Calculated properties

1. underdense amorphous InGaZnO₄ of density 4.75 g/cm³, O atom (neighbours Zn at 1.92 Å (which has 4 O), Zn at 1.95 Å (4 O), In at 2.04 Å (2 O); 3.54 Å from the defect) at an O vacancy holding one H (charge 0; as H on metal; the missing O was bonded to 2 In and 1 Ga; nearest metals Ga at 1.8 Å, In at 2.0 Å, In at 3.0 Å, Zn at 3.1 Å and In at 3.8 Å): HSE06 on r2SCAN geometries (remark: not checked against measurements; a learned potential made the glass; this form is never the stable one in HSE06) isotropic ¹⁷O hyperfine coupling -59.0 MHz, principal ¹⁷O hyperfine value (smallest in size) -35.0 MHz, principal ¹⁷O hyperfine value (middle in size) -35.0 MHz, principal ¹⁷O hyperfine value (largest in size) -106 MHz